[rev-vdW-DF2] Ni5 Pb1 (Cmmm) (remark: doubtful: it includes the strain energy of another functional's geometry): formation energy = 0.12 eV/atom
[MACE-MPA-0 (machine-learned potential)] TaV2C2 (R-3m) (remark: without LO-TO splitting): highest phonon wavenumber at q = 0 (without LO–TO splitting) = 529 1/cm
[r²SCAN-L] ordered In₀.₅Ga₀.₅As₀.₅P₀.₅ (P4̄m2): cell volume per atom = 24.3 Å³ per atom
[HSEsol] Cd1 Pd2 V1 (Cmmm): cell volume per atom = 14.8 Å³ per atom
[r2SCAN meta-GGA] Ga1 N1 Ti2 (R3̄m), P = 20 GPa: cell volume per atom = 11.7 Å³ per atom
[SevenNet-0 (machine-learned potential)] V3Mo3Ge2Si (P-62m) (remark: without LO-TO splitting): highest phonon wavenumber at q = 0 (without LO–TO splitting) = 408 1/cm
[r2SCAN meta-GGA] GaAlBP3 (P3m1): lowest zone-center optical phonon frequency (negative if imaginary) = 90.61 1/cm, average lattice thermal conductivity at 300 K = 26.54 W/m-K, lattice thermal conductivity perpendicular to the c axis at 300 K = 28.21 W/m-K, c-axis component of the lattice thermal conductivity tensor at 300 K = 23.20 W/m-K, κl,avg (300 K, no isotope scattering) = 27.21 W/m-K
[DFT (PBEsol)] Na3In3Se4S2 (C2/m): cell volume per atom = 22.9 Å³ per atom
[DFT (PBEsol)] Ca1 Ge1 P1 Ru2 (I4mm): formation energy = -0.78 eV/atom
[DFT (PBEsol)] Ca1 Cu1 Ga1 Sr1 (Amm2): formation energy = -0.23 eV/atom
[HSE06 hybrid DFT] Au5 V1 (P2/m), (001) plane strained biaxially by -0.75%: near-Fermi-level density of states (DOS, window half-width ≈ 0.4 eV) = 0.287 states/eV per atom, maximum site-projected spin moment = 2.676 μB, E_strain = 0.804 meV per atom, average of the two in-plane principal stresses (tension taken as positive) = -0.918 GPa
[PET-OMat-S (machine-learned potential)] Y2Rh2Sb (Immm): formation energy = -0.90 eV/atom
[DFT (PBEsol)] Al1 Au2 Cd1 (P4/mmm): formation energy = -0.29 eV/atom
[DFT (PBEsol)] Ta1 Ti1 Zn4 (P4/mmm) (remark: without LO-TO splitting): highest phonon wavenumber at q = 0 (without LO–TO splitting) = 256 1/cm
[DFT (PBEsol)] Cd1 O4 Sc2 (R3m): lowest zone-center optical phonon frequency (negative if imaginary) = 60.21 1/cm
[r2SCAN meta-GGA] ordered AlP₀.₅As₀.₂₅Sb₀.₂₅ (P3m1): hole effective mass (harmonic mean over directions) = 0.289 m_0